HSE06 run on h-BN, Mg_B-H_i complex, at the measured lattice, charge +1, spin 1/2, about C1 symmetry, nucleus: B with 3 N at 1.44 Å, 1.44 Å from the atom with the most spin (remark: in a test radical the isotropic part was over 25% off the all-electron value) finished: ¹¹B isotropic HFCC = -18.0 MHz, A_dip(¹¹B) (A∥ = A_iso + 2A_dip) = 3.30 MHz